RuCuAl3 (#107) by PBE => lattice constant a 3.165 Å, lattice parameter c 13.92 Å
PtAgCuIn (Pmmm), Zn substituting for Pt, 25% Zn by r²SCAN => lattice constant a 4.072 Å, unit-cell parameter b 3.844 Å, lattice parameter c 4.140 Å, average distance from the dopant site to its 12 nearest neighbors 2.843 Å, relative change in mean atomic volume 0.460 %